First-principles data

Crystal; Symmetry; Theory; Result; measured
Hg₄Zr₁₁N₁₀; P3̄m1; DFT (r2SCAN); formation energy from the elements -1.6 eV/atom; -
zinc selenide; P3̄m1; hybrid DFT (HSE06); calculated lowest direct bandgap 2.92 eV; ZnSe (F-43m): band gap = 2.58 eV (298 K)